Computed values

The (100) surface of AgPSe (Pnma) was studied in DFT-r2SCAN, where its γ_surf equals 0.22 J m⁻².

The (10-12) surface plane of InGaS₃ (P31c, #159) was studied in r2SCAN+rVV10, where its γ_surf equals 0.58 J m⁻².

The (102) surface plane of HgSiI₂ (Pmma, #51) was studied in r2SCAN+rVV10 (remark: perhaps lowered by a distortion), where its γ_surf equals 0.11 J m⁻².

The (11-20) surface plane of RbW₃Te₃ (P6₃/m, #176) was studied in r2SCAN+rVV10, where its γ_surf equals 0.34 J m⁻².

Within DFT-r2SCAN, the (10-11) surface of Co3Ru (P-6m2) is found to have a γ_surf of 2.41 J m⁻².

Within r2SCAN+rVV10, the (110) surface of Tl3CdCl5 (C2/m) (remark: perhaps lowered by a distortion) is found to have a γ_surf of 0.30 J m⁻².

Within r2SCAN+rVV10, the (001) surface plane of MgInGaS₄ (P4₁22, #91) is found to have a γ_surf of 0.67 J m⁻².

Within DFT-PBEsol, the (211) surface plane of Ta₃WNi₂N (Fd-3m, #227) (no spin) is found to have a γ_surf of 3.24 J m⁻².

The (31-1) surface of Hg4Ti6Ta4O25 (P2) was studied in r2SCAN+U, where its γ_surf equals 0.89 J m⁻².

Within r2SCAN+rVV10, the (10-12) surface plane of Mg₂SeS (P-6m2, #187) is found to have a γ_surf of 0.84 J m⁻².

The (111) surface plane of half-Heusler MgPtSn was studied in DFT-r2SCAN, where its γ_surf equals 0.94 J m⁻².

The (11-20) surface plane of CaLa₂SnO₆ (R-3, #148) was studied in DFT-r2SCAN, where its γ_surf equals 1.03 J m⁻².

The (100) surface of Na2MoO4 (Fd-3m) was studied in DFT-r2SCAN, where its γ_surf equals 0.52 J m⁻².

The (114) surface plane of Tl₅Bi₃O (I4/mcm, #140) was studied in r2SCAN+rVV10 (remark: perhaps lowered by a distortion), where its γ_surf equals 0.34 J m⁻².

The (111) surface of La3AlC (Pm-3m) was studied in r2SCAN+rVV10, where its γ_surf equals 0.96 J m⁻².

The (102) surface plane of PaCo₂Si₂ (I4/mmm, #139) was studied in DFT-r2SCAN, where its γ_surf equals 2.08 J m⁻².

Within r2SCAN+U, the (130) surface plane of Ni₃Mn₃V₄O₁₆ (C2, #5) is found to have a γ_surf of 0.96 J m⁻².

The (001) surface plane of Nb₄CoGa (P4/mcc, #124) (no spin) was studied in DFT-r2SCAN, where its γ_surf equals 2.62 J m⁻².

The (010) surface of Mg3Si4O10(O2) (Cc) was studied in r2SCAN+rVV10 (remark: perhaps lowered by a distortion), where its γ_surf equals 1.38 J m⁻².

The (001) surface of α-Pb3V2O8 (C2) was studied in DFT-r2SCAN, where its γ_surf equals 0.19 J m⁻².

The (110) surface of NaCa3Mn6O16 (Cm) was studied in DFT-r2SCAN, where its γ_surf equals 0.98 J m⁻².

Within DFT-r2SCAN, the (221) surface plane of Sc₄Hf₃ZrFe₁₆ (Cmm2, #35) is found to have a γ_surf of 2.46 J m⁻².

The (012) surface plane of SrCu₂Si (Pmmn, #59) was studied in DFT-r2SCAN, where its γ_surf equals 0.94 J m⁻².

Within DFT-r2SCAN, the (210) surface plane of Ru₂ZrAl (Fm-3m, #225) is found to have a γ_surf of 2.42 J m⁻².